According to rev-vdW-DF2, the band of the Si-H stretch of SiH bonded to three Si (3 modes per cell) at the reacting site before the step SiHCl3(g) → SiCl3* + H* (at two bonded surface atoms (bare Si and bare Si)) on otherwise hydrogen-terminated Si(110) surface (1.3 nm² cell) has an intensity-weighted average harmonic wavenumber of 2061 1/cm.
At the LDA on r²SCAN+rVV10 geometries level, substitutional nitrogen at the O site in the 180° polarization domain wall lying on (010) in Pca2_1 HfO2 (with the tetragonal pattern kept and the polar layers in register, charge -1, defect at (0.25, 0.75, 0.25) of the non-polar parent's cell, 3-fold O site, one defect per 53 Å² of wall, wall moving with oxygen staying in its cation tetrahedron) (remark: not checked against measurements; uncorrected for its images' field, which can attract the wall) shows a ΔE_barrier for the DW to pass the defect, overall, easier direction of 0.456 eV and an overall activation energy for the domain wall to cross the defect, harder direction of 0.456 eV.
According to r²SCAN, an O atom (bonded to 4 In; 2.99 Å from the defect) at an O vacancy holding two H (charge +2; as one H on metal and a hydroxyl; the missing O was bonded to 2 In and 2 Ga; nearest metals Ga at 2.0 Å, In at 2.2 Å, Ga at 2.2 Å, In at 2.7 Å and Ga at 3.4 Å) in a-In-Ga-O (cation ratio In:Ga = 3:1) (remark: not checked against measurements; a learned potential made the glass; without the cell's charged background, about 0.2 eV higher per unit of positive charge; with the core hole its sign may differ) has an initial-state O 1s binding energy relative to the average for oxygen in the defect-free film of 0.18 eV and an O 1s binding energy shift in the initial-state approximation, relative to the same atom without the defect of 0.07 eV.
According to transition-state theory on HSE06-D3(BJ)//r²SCAN+rVV10 with a ωB97M-V cluster correction, the etch step (*N)2(*NH)SiF + HF(g) + H2O(g) → (*N)2SiF2···*NH2 + H2O(g) (HF adding across the Si-N back bond (to *NH), with H2O as the proton's relay) on β-Si3N4(0001) with 6.0 OH and 6.0 NH per nm² (1.50 nm² cell) (remark: r2SCAN+rVV10 missed its lab check on barriers; a higher saddle may lie on the way; a lower path may exist; the surface is metastable, as it has a lower form) has a common logarithm of the rate coefficient in s⁻¹ for crossing the barrier from the adsorbed state at 25 °C of -18.2, a common logarithm of the rate coefficient in s⁻¹ for crossing the barrier from the adsorbed state at 250 °C of -5.8 and a common logarithm of the rate coefficient in s⁻¹ for crossing the barrier from the adsorbed state at 600 °C of 0.7.
At the LAK + Boltzmann transport with a constant mean free path level, LaPtSn [P-62m] (r2SCAN structure) (remark: not checked against measurements) shows a transverse orbital magnetoresistance Δρ/ρ at Bλ = 100 T nm (averaged over three axes) of 1.2 %, a transverse orbital magnetoresistance Δρ/ρ at Bλ = 1000 T nm (averaged over three axes) of 52 %, an orbital contribution to the longitudinal magnetoresistance at Bλ = 100 T nm, averaged over x, y and z of 0.29 % and an orbital contribution to the longitudinal magnetoresistance at Bλ = 1000 T nm, averaged over x, y and z of 6.7 %.
At the r²SCAN level, an O atom (bonded to 1 Ga and 2 Zn; 3.61 Å from the defect) at interstitial H (charge +1; as a hydroxyl; nearest metals Zn at 2.4 Å, Zn at 2.5 Å, Zn at 2.5 Å, Zn at 2.6 Å and Ga at 2.8 Å) in amorphous phase of In-Ga-Zn-O with 1:3:6 cation stoichiometry (remark: not checked against measurements; a learned potential made the glass; without the cell's charged background, about 0.2 eV higher per unit of positive charge; with the core hole its sign may differ) shows an initial-state O 1s binding energy relative to the average for oxygen in the defect-free film of -0.21 eV and an O 1s binding energy shift in the initial-state approximation, relative to the same atom without the defect of 0.04 eV.
According to r²SCAN, O-decorated Σ11 (113)[1-10] STGB of FCC Rh (1.19 solute atoms per nm²) (remark: this method missed its lab check) has a segregation energy at the most stable site, relative to the most stable site in bulk Rh (negative = bound) of -0.64 eV.
At the detailed balance with unit sticking on optB88-vdW//rev-vdW-DF2 level, SiI2(CH3)2/Mo(110) (remark: the same calculation in rev-vdW-DF2 missed its lab check on binding energies; some starts fell apart, so it may be short-lived) shows a log10(kd/s⁻¹) for desorption at 200 °C of 1.1, a log10(kd/s⁻¹) for desorption at 300 °C of 3.7 and a log10(kd/s⁻¹) for desorption at 400 °C of 5.5.